First-principles data

| crystal | space group | method | remark | result | lab value |
|---|---|---|---|---|---|
| In4Al2As5N | Cm | PET-MAD-S 1.6 (machine-learned potential) | - | Hill-averaged shear modulus G_H 30.48 GPa; Young's modulus E in the Hill approximation 79.30 GPa; maximum phonon frequency at Γ (simulation cell) 647.4 cm^-1; formation energy referenced to the Cmc21 phases of In₂AlN₃ and In₂AlAs₃ 71.56 meV/atom; isotropic Poisson ratio (VRH) 0.301; v_L (polycrystal) 4.524 km/s | - |
| rhombohedral Cd₈Te₃SSe₄ | R3m, no. 160 | PET-OMat-S (machine-learned potential) | - | Hill-averaged shear modulus G_H 13.66 GPa; Young's modulus E in the Hill approximation 36.81 GPa; c11 62.94 GPa; c12 31.10 GPa; c13 26.82 GPa; c33 66.13 GPa | - |
| fluorite ZrO₂ | - | rigid-ion Morse (force field) | - | Hill-averaged shear modulus G_H 161.8 GPa; Young's modulus E in the Hill approximation 412.1 GPa; isotropic Poisson ratio (VRH) 0.273; v_L (polycrystal) 9.151 km/s; polycrystalline shear wave velocity 5.111 km/s; Θ_D (elastic) 761.5 K | Young's modulus = 200 GPa (cubic, ceramic, 293 K), Poisson's ratio = 0.31 (cubic, 298 K); ZrO2 (monoclinic, P21/c): shear modulus = 96.5 GPa; ZrO2 (phase not stated): longitudinal speed of sound = 7020 m/s (ceramic, sample density 5.70 g/cm3), transverse speed of sound = 3660 m/s (ceramic, sample density 5.70 g/cm3) |
| Pb2SnS2Se | P3m1 | PBE | - | Hill-averaged shear modulus G_H 16.15 GPa; Young's modulus E in the Hill approximation 42.80 GPa; c11 78.24 GPa; c12 28.10 GPa; c13 27.90 GPa; c33 51.30 GPa | - |
| trigonal WRb₃CsSeO₆ | P3, no. 143 | PET-OMat-S+D3(BJ) (machine-learned potential) | - | Hill-averaged shear modulus G_H 6.71 GPa; Young's modulus E in the Hill approximation 18.20 GPa; c11 34.93 GPa; c12 17.21 GPa; c13 15.54 GPa; c33 25.57 GPa | - |
| triclinic Pd₄Te₃SeS₄ | P1, no. 1 | PET-OMAD-S+D3(BJ) (machine-learned potential) | doubtful: it relaxed to a cell whose proportions differ from the given one's by over 8% | Hill-averaged shear modulus G_H 23.40 GPa; Young's modulus E in the Hill approximation 61.89 GPa; maximum phonon frequency at Γ (simulation cell) 373.8 cm^-1; isotropic Poisson ratio (VRH) 0.322; v_L (polycrystal) 3.608 km/s; polycrystalline shear wave velocity 1.848 km/s | - |
| orthorhombic PbSiGe₆ | Amm2, no. 38 | SevenNet-0 (machine-learned potential) | - | Hill-averaged shear modulus G_H 11.07 GPa; Young's modulus E in the Hill approximation 30.80 GPa; maximum phonon frequency at Γ (simulation cell) 315.4 cm^-1; formation energy referenced to the Cmcm phases of SiGe₃ and PbGe₃ 47.06 meV/atom; isotropic Poisson ratio (VRH) 0.391; v_L (polycrystal) 3.380 km/s | - |
| rhombohedral BiK₂SbO₆ | R3, no. 146 | PBEsol+D3 | - | Hill-averaged shear modulus G_H 27.54 GPa; Young's modulus E in the Hill approximation 72.30 GPa; maximum phonon frequency at Γ (simulation cell) 596.5 cm^-1; formation energy referenced to the R-3 phases of KSbO₃ and KBiO₃ 1.244 meV/atom; isotropic Poisson ratio (VRH) 0.313; v_L (polycrystal) 4.451 km/s | - |
| monoclinic ordered W₀.₅Mo₀.₅Si₂ | C2/m, no. 12 | PET-OMAD-S (machine-learned potential) | - | Hill-averaged shear modulus G_H 163.6 GPa; Young's modulus E in the Hill approximation 389.0 GPa | - |
| triclinic SnZn₄GeSi₂N₈ | P1, no. 1 | PET-OMat-S (machine-learned potential) | - | Hill-averaged shear modulus G_H 93.19 GPa; Young's modulus E in the Hill approximation 234.9 GPa; maximum phonon frequency at Γ (simulation cell) 824.4 cm^-1; formation energy referenced to the Pc phases of Zn₂GeSiN₄ and Zn₂SnSiN₄ 9.022 meV/atom | - |
| monoclinic intermetallic LuZrPt₂Au₂ | Cm, no. 8 | SevenNet-l3i5 (machine-learned potential) | - | Hill-averaged shear modulus G_H 42.64 GPa; Young's modulus E in the Hill approximation 116.3 GPa; maximum phonon frequency at Γ (simulation cell) 183.6 cm^-1 | - |
| monoclinic Ga₂AlInZn₂O₈ | Cm, no. 8 | MACE-MPA-0+D3(BJ) (machine-learned potential) | - | Hill-averaged shear modulus G_H 59.97 GPa; Young's modulus E in the Hill approximation 161.1 GPa; maximum phonon frequency at Γ (simulation cell) 678.1 cm^-1; formation energy referenced to the Cm phases of Zn₂InAl₃O₈ and Zn₂InGa₃O₈ -9.041 meV/atom | - |
| orthorhombic scandium zirconium silicide ScZr₃Si₄ | Imm2, no. 44 | PET-MAD-S 1.6 (machine-learned potential) | - | Hill-averaged shear modulus G_H 79.61 GPa; Young's modulus E in the Hill approximation 196.3 GPa | - |
| AlIn3Sb2As2 | Cmm2 | PBEsol | doubtful | Hill-averaged shear modulus G_H 22.83 GPa; Young's modulus E in the Hill approximation 59.50 GPa; isotropic Poisson ratio (VRH) 0.303; empirical Vickers hardness estimate 3.448 GPa; v_L (polycrystal) 3.901 km/s; polycrystalline shear wave velocity 2.075 km/s | - |
| orthorhombic PdRbCsBr₅Cl | Imm2, no. 44 | PET-OMAD-S+D3(BJ) (machine-learned potential) | - | Hill-averaged shear modulus G_H 10.07 GPa; Young's modulus E in the Hill approximation 25.67 GPa; maximum phonon frequency at Γ (simulation cell) 309.7 cm^-1; formation energy referenced to the F-43m phases of CsRbPdCl₆ and CsRbPdBr₆ 2.714 meV/atom; isotropic Poisson ratio (VRH) 0.275; v_L (polycrystal) 2.561 km/s | - |
| trigonal cesium rubidium titanium fluoride CsRbTiF₆ | P3m1, no. 156 | PBEsol | - | Hill-averaged shear modulus G_H 10.65 GPa; Young's modulus E in the Hill approximation 27.69 GPa; c11 46.08 GPa; c12 19.95 GPa; c13 13.75 GPa | - |
| monoclinic yttrium niobium oxide YNbO₄ | P2/c, no. 13 | MACE-MPA-0 (machine-learned potential) | - | Hill-averaged shear modulus G_H 59.61 GPa; Young's modulus E in the Hill approximation 157.0 GPa; isotropic Poisson ratio (VRH) 0.317; v_L (polycrystal) 6.446 km/s; polycrystalline shear wave velocity 3.340 km/s; Θ_D (elastic) 476.7 K | - |
| orthorhombic platinum palladium silicide PtPdSi₂ | Pmn2₁, no. 31 | PET-MAD-S 1.6 (machine-learned potential) | - | Hill-averaged shear modulus G_H 73.23 GPa; Young's modulus E in the Hill approximation 190.9 GPa | - |
| tetragonal barium strontium lead oxide Ba₂SrPbO | P4/mmm, no. 123 | PBE+D3(BJ) | doubtful | Hill-averaged shear modulus G_H 29.18 GPa; Young's modulus E in the Hill approximation 69.94 GPa; isotropic Poisson ratio (VRH) 0.198; v_L (polycrystal) 3.566 km/s; polycrystalline shear wave velocity 2.188 km/s; Θ_D (elastic) 226.7 K | - |
| orthorhombic AlGa₃AsP₂Sb | Pmm2, no. 25 | GFN1-xTB (tight binding) | - | Hill-averaged shear modulus G_H 31.42 GPa; Young's modulus E in the Hill approximation 81.09 GPa; maximum phonon frequency at Γ (simulation cell) 360.9 cm^-1; formation energy referenced to the Pmm2 phases of Ga₃AlAs₃Sb and Ga₃AlP₃Sb -9.262 meV/atom | - |
| monoclinic ordered SnS₀.₅Se₁.₅ | P2₁/m, no. 11 | PET-OMAD-S+D3(BJ) (machine-learned potential) | doubtful: it relaxed to a cell whose proportions differ from the given one's by over 8% | Hill-averaged shear modulus G_H 21.23 GPa; Young's modulus E in the Hill approximation 54.88 GPa; isotropic Poisson ratio (VRH) 0.293 | - |
| monoclinic ordered Sn₀.₁₂₅Ge₀.₁₂₅Si₀.₇₅ | Cm, no. 8 | PET-MAD-S 1.6 (machine-learned potential) | - | Hill-averaged shear modulus G_H 46.79 GPa; Young's modulus E in the Hill approximation 116.9 GPa; formation energy referenced to the C2/m phases of GeSi₃ and SnSi₃ 3.667 meV/atom; isotropic Poisson ratio (VRH) 0.249; empirical Vickers hardness estimate 7.066 GPa; v_L (polycrystal) 6.426 km/s | - |
| orthorhombic hafnium zirconium aluminum carbide HfZr₂AlC₄ | Pmmm, no. 47 | SevenNet-0 (machine-learned potential) | - | Hill-averaged shear modulus G_H 141.7 GPa; Young's modulus E in the Hill approximation 355.3 GPa; isotropic Poisson ratio (VRH) 0.253 | - |
| monoclinic CdZnSe₂O₆ | P2₁/c, no. 14 | SevenNet-0 (machine-learned potential) | - | Hill-averaged shear modulus G_H 24.97 GPa; Young's modulus E in the Hill approximation 67.17 GPa; maximum phonon frequency at Γ (simulation cell) 725.6 cm^-1; formation energy referenced to the Pnma phases of CdSeO₃ and ZnSeO₃ 0.169 meV/atom; isotropic Poisson ratio (VRH) 0.345; v_L (polycrystal) 4.408 km/s | - |